Calculated properties

formula, symmetry, method, remark, result
Ba₂Cd(OH)₆, "P2₁/c, no. 14", DFT (r2SCAN), -, computed least direct gap 3.84 eV
Rb₂(AsF₆)Br, "C2/m, no. 12", DFT (r2SCAN), -, distance to the next valence band 0.04 eV
V₃Ni₂Ir₃ intermetallic, "Immm, no. 71", DFT (r2SCAN), -, mean Bader charge (V) 1.23 e; mean Bader charge (Ni) -0.20 e; mean Bader charge (Ir) -1.10 e
Rb₂SnAs₂S₆, "P-3, no. 147", r²SCAN+rVV10, -, field gradient Vzz (As) -20.7 ×10²¹ V/m²; field gradient's asymmetry (As) 0.00; quadrupole coupling size (As) 156 MHz; highest NQR line (As) 77.9 MHz; field gradient Vzz (S) -15.2 ×10²¹ V/m²; field gradient's asymmetry (S) 0.99
CaCu₂ZnGa intermetallic, "Imm2, no. 44", DFT (r2SCAN), -, permittivity at 633 nm (ε1) -16; permittivity at 633 nm (ε2) 15
Au₄SiSb, "P-1, no. 2", DFT (r2SCAN), -, mean Bader basin volume (Au) 21.6 Å³; mean Bader basin volume (Si) 11.7 Å³; mean Bader basin volume (Sb) 24.1 Å³
LaScIn intermetallic, "P4/nmm, no. 129", DFT (r2SCAN), -, "electrons per atom (filled shells, In 5s) 1.2; band centre from the Fermi level (filled shells, In 5s) -5.49 eV; electrons per atom (filled shells, In 5p) 2.6; band centre from the Fermi level (filled shells, In 5p) -1.30 eV"
Sc₈Se₃S₄, "C2/m, no. 12", DFT (r2SCAN), -, states at the Fermi level 0.45 per eV per atom
MgAg₂Zn intermetallic, "Fm-3m, no. 225", DFT (r2SCAN), -, computed band gap 0.00 eV
layered perovskite BaLa₂In₂O₇, -, DFT (r2SCAN), -, electron mass (in the ab plane) 0.36 m_e; electron mass (along c) 0.73 m_e
6H-Ba₃CoSb₂O₉, -, r²SCAN+U, -, "electrons per atom (filled shells, Ba 5p) 5.9; band centre from the valence band top (filled shells, Ba 5p) -11.20 eV; electrons per atom (filled shells, Co 3d) 7.1; band centre from the valence band top (filled shells, Co 3d) -2.45 eV; electrons per atom (filled shells, Sb 5s) 0.7; band centre from the valence band top (filled shells, Sb 5s) -8.25 eV"
NbB5O10, P21/c, DFT (r2SCAN), -, hydrostatic bulk modulus 13.4 GPa
yttrium zinc silicide Y₃Zn₄Si₂, "C2/m, no. 12", DFT (r2SCAN), -, "electrons per atom (filled shells, Y 4d) 2.5; band centre from the Fermi level (filled shells, Y 4d) -2.18 eV; electrons per atom (filled shells, Zn 3d) 9.9; band centre from the Fermi level (filled shells, Zn 3d) -7.49 eV; electrons per atom (filled shells, Si 3p) 3.6; band centre from the Fermi level (filled shells, Si 3p) -2.66 eV"
lithium palladium scandium oxide Li₃PdSc₃O₈, "R-3m, no. 166", hybrid DFT (HSE06), -, computed band gap 3.50 eV
Sc3Mg2Pt3, P63/mcm, DFT (r2SCAN), -, reflectance (450 nm) 44 %; reflectance (550 nm) 54 %; reflectance (633 nm) 60 %; reflectance (650 nm) 61 %
rubidium strontium cadmium chloride Rb₃SrCd₂Cl₉, "P-3m1, no. 164", r²SCAN+rVV10, -, computed least direct gap 3.94 eV
lanthanum iron copper carbide La₂FeCuC, "P4/mmm, no. 123", DFT (r2SCAN), -, unscreened plasma energy of free electrons 2.45 eV; least unscreened plasma energy over polarisations 2.40 eV; lowest plasmon 10.97 eV; sunlight absorbed by an opaque piece 47 %; daylight through a 10 nm film 27 %; width of hyperbolic range 0.00 eV
cesium promethium terbium selenide Cs₃Pm₂TbSe₆, "C2/m, no. 12", hybrid DFT (HSE06), 4f levels left out, computed least direct gap 2.97 eV
Mo₂Pd₆Pt intermetallic, "C2/m, no. 12", DFT (r2SCAN), -, energy of formation -0.10 eV per atom
LaPd₂Ga₃ intermetallic, "P6/mmm, no. 191", DFT (r2SCAN), -, bulk modulus 113 GPa
RbCmS₄, "P4/nbm, no. 125", r²SCAN+rVV10, -, hole mass (in the ab plane) 0.44 m_e
BaU4O10, I4/mmm, r²SCAN+U, -, states at the Fermi level 0.20 per eV per atom
CeZr7O16, P1, DFT (r2SCAN), -, electron density of states mass 33 m_e; effective density of conduction states at 300 K 4.9e+21 per cm³; distance to the next conduction band 0.09 eV; hole mass 2.8 m_e; hole density of states mass 6.4 m_e; effective density of valence states at 300 K 4.1e+20 per cm³
rubidium gold hydride RbAuH₄, "C2/c, no. 15", DFT (r2SCAN), -, energy of formation -0.17 eV per atom